Simulation summary

## MgCdSn2O6 (No. 31)
DFT (LDA) results
electron band mass: 0.20 m0